| crystal | space group | functional | result | observed |
|---|---|---|---|---|
| TlOF | Pnma | r2SCAN meta-GGA | density 10.63 g/cm³; cohesive energy 3.32 eV/atom | TlOF (cubic, I213): density = 9.9 g/cm³ |
| Ti2Ni5Pt | Cmcm | GGA-PBE | density 9.73 g/cm³; energy above competing phases -19 meV/atom; cohesive energy 5.55 eV/atom; states at Fermi level 0.18 per eV per atom | - |